a shorted capacitor of wurtzite AlN (0001) between Pt(111) electrodes, 8 cation planes thick, fcc Pt strained to fit the film, abrupt single-domain model, with 1 N removed and 1 O added for each outermost cation at its top interface by RPBE on r2SCAN+rVV10 geometries (remark: not checked against measurements; an electrode reconstructed) → difference between the polarities in the two interfaces' mean electron barrier (polarized up minus down) -0.96 eV, energy difference between the polarities (polarized up minus down) 1.57 J/m²
polar orthorhombic Hf₀.₅Zr₀.₅O₂(111) thin film (space group Pca2_1) with rhodium (111) top and bottom electrodes shorted together, 6 cation planes thick, ordered alloy, fcc Rh strained to fit the film, abrupt single-domain model, polarization counted from cubic fluorite, with 1/2 O removed and 1/2 N added for each outermost cation at its top interface by PBEsol on r2SCAN+rVV10 geometries (remark: not checked against measurements) → difference between the polarities in the two interfaces' mean electron barrier (polarized up minus down) -0.14 eV, energy difference between the polarities (polarized up minus down) -0.05 J/m²
shorted thin-film capacitor of wurtzite-structured Al₀.₆₇Sc₀.₃₃N(0001) with Ti-terminated TiN(111) as top and bottom electrodes, 8 cation planes thick, ordered alloy with zigzag chains of the rarer cation, rock-salt TiN strained to fit the film, abrupt single-domain model, with Mo in place of the metal of the electrode's first plane at its top interface by RPBE on r2SCAN+rVV10 geometries (remark: not checked against measurements; the electrode is strained by up to 5.6%; an electrode reconstructed) → difference between the polarities in the two interfaces' mean electron barrier (polarized up minus down) -0.09 eV, energy difference between the polarities (polarized up minus down) -0.44 J/m²
a shorted capacitor of wurtzite Al0.67Sc0.33N (0001) between Mo(110) electrodes, 8 cation planes thick, ordered alloy with zigzag chains of the rarer cation, bcc Mo strained to fit the film, abrupt single-domain model, with Ta in place of the metal of the electrode's first plane at its top interface by LDA on r2SCAN+rVV10 geometries (remark: not checked against measurements) → difference between the polarities in the two interfaces' mean electron barrier (polarized up minus down) 0.11 eV, energy difference between the polarities (polarized up minus down) 0.18 J/m²
a shorted capacitor of polar (Pca21) Hf0.5Zr0.5O2 (001) between W(110) electrodes, 8 cation planes thick, ordered alloy, bcc W strained to fit the film, abrupt single-domain model, polarization counted from cubic fluorite, with Ta in place of the metal of the electrode's first plane at its top interface by r2SCAN+rVV10 (remark: not checked against measurements) → difference between the polarities in the two interfaces' mean electron barrier (polarized up minus down) -0.25 eV, energy difference between the polarities (polarized up minus down) 0.62 J/m², voltage on the top electrode that makes both polarities equally stable (to first order) -0.54 V
short-circuited Mo(110)/Pca2_1-ZrO₂(001)/Mo(110) heterostructure, 8 cation planes thick, bcc Mo strained to fit the film, abrupt single-domain model, polarization counted from cubic fluorite, with 1/2 O removed and 1/2 F added for each outermost cation at its top interface by r2SCAN+rVV10 (remark: not checked against measurements) → difference between the polarities in the two interfaces' mean electron barrier (polarized up minus down) 0.14 eV, energy difference between the polarities (polarized up minus down) -0.16 J/m², voltage on the top electrode that makes both polarities equally stable (to first order) 0.14 V
short-circuited Ru(0001)/Pca2_1-HfO₂(111)/Ru(0001) heterostructure, 6 cation planes thick, hcp Ru strained to fit the film, abrupt single-domain model, polarization counted from cubic fluorite, with 1/2 O added for each outermost cation at its top interface by PBEsol on r2SCAN+rVV10 geometries (remark: not checked against measurements) → difference between the polarities in the two interfaces' mean electron barrier (polarized up minus down) 0.00 eV, energy difference between the polarities (polarized up minus down) -0.50 J/m²
short-circuited TaN(111)/Hf₀.₅Zr₀.₅O₂(001)/TaN(111) capacitor with a polar Pca2_1 film and Ta-terminated electrodes, 8 cation planes thick, ordered alloy, rock-salt TaN strained to fit the film, abrupt single-domain model, polarization counted from cubic fluorite, with 1/2 H added for each outermost cation at its top interface by TASK on r2SCAN+rVV10 geometries (remark: not checked against measurements; an electrode reconstructed) → difference between the polarities in the two interfaces' mean electron barrier (polarized up minus down) -0.47 eV
a shorted capacitor of polar (Pca21) ZrO2 (001) between W(110) electrodes, 8 cation planes thick, bcc W strained to fit the film, abrupt single-domain model, polarization counted from cubic fluorite, with 1/2 O added and 1/2 H added for each outermost cation at its top interface by RPBE on r2SCAN+rVV10 geometries (remark: not checked against measurements) → difference between the polarities in the two interfaces' mean electron barrier (polarized up minus down) -0.19 eV, energy difference between the polarities (polarized up minus down) 0.20 J/m²
wurtzite Al₀.₆₇Sc₀.₃₃N(0001) thin-film capacitor with its top and bottom Pt(111) electrodes shorted together, 8 cation planes thick, ordered alloy with zigzag chains of the rarer cation, fcc Pt strained to fit the film, abrupt single-domain model, with Ga in place of all the outermost cations at its top interface by r2SCAN+rVV10 (remark: not checked against measurements) → difference between the polarities in the two interfaces' mean electron barrier (polarized up minus down) 0.12 eV, energy difference between the polarities (polarized up minus down) -0.62 J/m², voltage on the top electrode that makes both polarities equally stable (to first order) 0.28 V